DFT results

crystal & space group & case & functional & mean atomic volume [Å³/atom] \\
\hline
Nb$_{2}$Ni$_{2}$Zn$_{3}$ & C2/m & +1% uniaxial strain along [010] & DFT-PBEsol & 14 \\